* an O vacancy with added NH near the interface of amorphous HfO2 on amorphous InGaZn4O7, 0.6 Å into the amorphous InGaZn4O7 from interface 1: TASK (remark: one site in one model; a metastable level in HSE06; the passivant doesn't stay bonded at the defect; the same calculation in HSE06 missed its lab check) transition level above valence band of amorphous InGaZn4O7 (+3/+2) 1.05 eV
* dissociative ionization of gaseous MnOCl into MnCl + O⁺ + 2 e⁻ by electron impact: r2SCAN-D4//ωB97X-D3(BJ) (remark: not checked against measurements) thermochemical threshold energy at 0 K 17.95 eV
* the gas-phase reaction MoO2Br2 + SiCl(OSiH3)3 → MoO2BrCl + SiBr(OSiH3)3, second reactant: a molecular model of a chloride; surface modeled: silica: r2SCAN-D4//ωB97X-D3(BJ) (remark: not checked against measurements) reaction enthalpy at 298 K 11.6 kJ/mol
* polar dissociation of an isolated In(SiH3)2 molecule to In(SiH3)⁺ and SiH3⁻ by electron impact: CCSD(T)//ωB97X-D3(BJ) (remark: not checked against measurements) thermochemical threshold energy at 0 K 7.00 eV
* corundum (Al2O3), arsenic diffusing interstitially, path: the lowest for long-range travel, charge -1: hybrid DFT (HSE06) (remark: not checked against measurements) lowest principal value of the saddle's elastic dipole less the ground state's orientation average (positive if it expands the crystal) 0.2 eV, middle principal value of the saddle's elastic dipole less the ground state's orientation average (positive if it expands the crystal) 5.9 eV, highest principal value of the saddle's elastic dipole less the ground state's orientation average (positive if it expands the crystal) 23.8 eV
* gas-phase dissociation MoMeF5⁻ → MoMeF4⁻ + F: ωB97M-V//ωB97X-D3(BJ) (remark: not checked against measurements) dissociation energy at 0 K 3.96 eV
* gaseous Hf(vinyl)4, name: tetravinylhafnium: binary-encounter-Bethe (BEB) theory on Hartree-Fock orbitals with an ωB97M-V threshold (remark: not checked against measurements; Hartree-Fock's electronic state may differ from DFT's) total electron-impact ionization cross section at 70 eV 24.0 Å², total electron-impact ionization cross section at 100 eV 23.1 Å², total electron-impact ionization cross section at 200 eV 18.1 Å², total electron-impact ionization cross section at 500 eV 10.5 Å², total electron-impact ionization cross section at 1000 eV 6.35 Å²
* monoclinic HfO2 [P21/c], N on O's site next to interstitial H, on the O site with 4 Hf neighbours at a mean 2.20 Å, net spin 1 μB at charge -1 and 0 μB at charge -2, in a metastable form at charge -1: DFT (r2SCAN) (remark: one charge is never the lowest (negative U); the pair isn't bound at some charges; the host also self-traps holes; from an extrapolated curve; such barriers missed their lab check, and real ones can be far lower) classical capture barrier from the configuration-coordinate curves (hole capture at charge -2) 0.13 eV